r2SCAN run on Sn (space group I41/amd), slip by 1/2[1-11] on (011) finished: Burgers vector magnitude of the slip = 4.456 Å
optB88-vdW//rev-vdW-DF2 run on CHC(C)NCHC adsorbed on Ni(111) (remark: the same calculation in rev-vdW-DF2 missed its lab check) finished: energy of formation from CH₄(g), NH₃(g) and H₂(g) = 7.59 eV
HSE06-D3(BJ)//r²SCAN+rVV10 run on a-Al₂O₃ with an OH site density of 7.2 sites/nm², reaction Mo(C6H6)2 → Mo(C6H6)* + C6H6 at a full inhibitor layer of bis(dimethylamino)dimethylsilane (bound by SiMe2(NMe2)2 + H* → SiC4H12N* + C2H7N; 1.8 per nm²), less one molecule per cell,, 1.11 nm² cell (remark: not checked against measurements; a structure isn't fully relaxed; from a constrained structure, not a true saddle; one patch of a glass that a learned potential made; the slab has a lower form; the true top may be higher) finished: transition-state energy referenced to the reactants at infinite separation = -0.04 eV, inhibitor-induced shift in transition-state energy (inhibited minus uninhibited surface, each at its best site) = -0.86 eV
r²SCAN with a full core hole run on amorphous InGaZnO_x (In/Ga/Zn molar ratio 10/1/1), O atom (neighbours Zn at 1.99 Å (which has 4 O), In at 2.17 Å (5 O), In at 2.28 Å (6 O), In at 2.38 Å (6 O); 2.6 Å from the defect) at an O vacancy (charge +2; the missing O was bonded to 3 In; nearest metals In at 2.4 Å, In at 2.6 Å, In at 2.9 Å, In at 2.9 Å and Zn at 3.2 Å), 1 eV broadening, energy scale calibrated to ZnO's measured peak (remark: not checked against measurements; a learned potential made the glass) finished: O K-edge absorption intensity at the top of peak 1 of 2 (as a cross section) = 1.10 Mb, σ_abs at O K-edge peak 2 of 2 = 0.72 Mb